Computed values

| Formula | Space group | Theory | Energy barrier for interlayer sliding [meV/Å²] |
|---|---|---|---|
| La2TeI2 | R-3m, rhombohedral | optB86b-vdW | 1.39 |